Computed values

iridium (Fm-3m, #225), randomly placed Ga atoms on Ir sites, 12.0 defects per 100 lattice sites | GGA-PBEsol | d_min(Ga–Ga): 2.72 Å | smallest separation between any gallium atom and its nearest iridium neighbour: 2.61 Å | d_min(Ir–Ir): 2.65 Å
aluminum (Fm-3m, #225), randomly placed Ga atoms on Al sites, 5.8 defects per 100 lattice sites | GGA-PBEsol | d_min(Ga–Ga): 2.90 Å | smallest separation between any gallium atom and its nearest aluminum neighbour: 2.81 Å | d_min(Al–Al): 2.82 Å